gallium selenide (GaSe), sheet | LDA | lowest optical phonon at the zone centre (negative if imaginary) 54.97 cm⁻¹
Ti-Pd-Al compound TiPd3Al2 (space group P-3m1) | PET-OMat-S (machine-learned potential) | lowest optical phonon at the zone centre (negative if imaginary) 68.31 cm⁻¹